{"compound": "an O vacancy near the interface of Al2O3 on As-terminated GaAs(001)", "system": "4.0 Å into the amorphous Al2O3 from interface 1, the upper As-terminated (001) face of GaAs against Al2O3, at a site bonded to 3 Al", "method": "TASK", "remark": "one site in one model; shallow levels aren't counted; a lower structure may be missing", "thermodynamically stable charge state for EF at the GaAs valence band maximum [e]": 2, "stable defect charge state at EF = EC of GaAs [e]": 0.00}
{"compound": "β-Si3N4 (0001) covered by 6.0 F and 6.0 NH per square nanometre", "system": "Al atom (bonded to 3 Cl, and to F of the surface) of intact adsorbed AlCl3, coverage 0.67 per nm²", "method": "HSE06 ΔSCF on r2SCAN+rVV10 geometries", "remark": "not checked against measurements", "XPS chemical shift of Al 2p3/2 vs. Al bonded to 3 Cl in AlCl3(g) [eV]": -1.68}
{"compound": "La2Si2O7 (amorphous)", "system": "reaction Si-O + H2 → Si-H + H-O of one molecule with one Si-O bond, at one 1.64 Å bond picked for a low product, with the attacked Si bonded to 4 O, and the leaving O to 1 Si and 2 La at angles of 96° and 108° to the bond", "method": "r2SCAN+rVV10", "remark": "barely checked against measurements; a learned potential made the glass; other bonds change too; probably about 0.2 eV too low, to judge by coupled cluster on molecules; the search is unsure in glasses with a metal; the highest of 3 saddles; a higher saddle may lie on the way", "ΔE‡ (relative to the separated gas molecule and glass) [eV]": 1.42}
{"compound": "alpha-quartz SiO2", "space_group": "P3221", "system": "C on O's site next to P on Si's site, net spin 1 μB at charge 0 and 0 μB at charge -1", "method": "r²SCAN", "remark": "this method missed its lab check", "acceptor ionization energy (0/-) [eV]": 4.20, "(0/-) level's depth below the conduction band minimum [eV]": 2.41}
{"compound": "InAs (110) surface, no adsorbates", "system": "etch step SF4(g) → 2 F (each on 1 In) + SF2 (on 1 As) (SF4 breaking its S-F bond), 1.57 nm² cell", "method": "transition-state theory on r2SCAN+rVV10", "remark": "not checked against measurements; the saddle may be that of another motion", "log10 of the rate constant for crossing the barrier from the initial state, in s⁻¹, at 25 °C": 10.9, "log10 of the rate constant for crossing the barrier from the initial state, in s⁻¹, at 250 °C": 11.5, "log10 of the rate constant for crossing the barrier from the initial state, in s⁻¹, at 600 °C": 11.8}
{"compound": "gas-phase oxidative addition Rh(MeCp) + CH4 → RhH(MeCp)(CH3)", "method": "r2SCAN-D4//ωB97X-D3(BJ)", "remark": "the same calculation in ωB97M-V missed its lab check on activation energies; DFT didn't confirm the whole path", "relative enthalpy of the triplet transition state for step 2 of 2 at 298 K (separated reactants = 0) [kJ/mol]": -23.6}
{"compound": "cubic In2O3", "system": "C(O)–W(In) pair, charge +1, on the In site with 6 O at 2.13 to 2.23 Å, atom: W with 1 C at 1.82 Å and 5 O at 1.94 to 2.39 Å, part of the defect", "method": "r2SCAN ΔSCF", "remark": "such values missed their lab check, which had only other elements", "ΔEB(W 4f) relative to W_In (q = +3) [eV]": -2.60, "initial-state component of the W 4f XPS chemical shift, referenced to tungsten substituting for indium in the +3 charge state [eV]": -2.47, "final-state component of the W 4f CLS (vs. W_In with q = +3) [eV]": -0.13}
{"compound": "H_i at the SiO2/Al0.25Ga0.75N interface for both polarities of Al0.25Ga0.75N", "system": "1.5 Å into the amorphous SiO2 from interface 1, the metal face, (0001), of Al0.25Ga0.75N against SiO2, bonded to 1 O at charge +1, bonded to 1 Ga at charge -1", "method": "HSE06", "remark": "one site in one model; the H stays a proton, with its electrons on the stack's own atoms", "spin-only total magnetic moment of the supercell, charge state 0 [μ_B]": 1, "nearest-neighbour distance of the H atom (H–O), q = 0 [angstrom]": 0.965, "intrinsic atomic orbital (IAO) partial charge of H in charge state 0 [e]": 0.44, "highest Hirshfeld atomic spin density, on Ga, q = 0 [μ_B]": 0.53}